Simulation summary

tetragonal HgAu2F8 in P4/mcc, #124, CB electrons | r2SCAN with spin–orbit coupling | Seebeck coefficient at 600 K and a carrier concentration of 1e+18 cm⁻³ -633 uV/K | Seebeck coefficient at 600 K and a carrier concentration of 1e+19 cm⁻³ -435 uV/K | Seebeck coefficient at 600 K and a carrier concentration of 1e+20 cm⁻³ -243 uV/K | Seebeck coefficient at 600 K and a carrier concentration of 1e+21 cm⁻³ -85 uV/K